DFT results

Calculations on Ba3Cd5 (P6_3/mmc) with DFT-r2SCAN yield an energy of formation of -0.33 eV per atom.